Simulation summary

N-decorated O vacancy near the interface of amorphous Al2O3 on amorphous InGa3Zn2O8, 0.3 Å into the a-InGa3Zn2O8 from interface 1
functional: r²SCAN
remark: one site in one model; the glass itself may hold the carrier; includes a wider rearrangement of the stack; the same calculation in HSE06 missed its lab check
defect level (+2/0) above EV of a-InGa3Zn2O8: 1.17 eV